First-principles data

At the PBEsol level, a neutral Li vacancy in LiPd (P-6m2) (36-atom cell, Li-rich) shows a formation enthalpy of 1.15 eV.